transition-state theory on rev-vdW-DF2//r2SCAN+rVV10 predicts that the reaction O-H* + Hf(NEtMe)4 → O-Hf(NEtMe)3* + HNEtMe (Hf(NEtMe)4 = tetrakis(ethylmethylamido)hafnium) at a full inhibitor layer of acetic acid (bound by AcOH + OH* → C2H3O2* + H2O; 3.4 per nm²) on amorphous SiO2 with 4.1 OH/nm² (cell footprint 1.45 nm², gas pressure set to 10 Pa) (remark: not checked against measurements; from a constrained structure, not a true saddle; one patch of a glass that a learned potential made; the slab has a lower form; with estimated vibrations) has a log10 of the net rate per site in s⁻¹, ignoring competing reactions (150 °C) of -5.4, a log10 of the net rate per site in s⁻¹, ignoring competing reactions (250 °C) of -5.9 and a log10 of the net rate per site in s⁻¹, ignoring competing reactions (350 °C) of -6.2.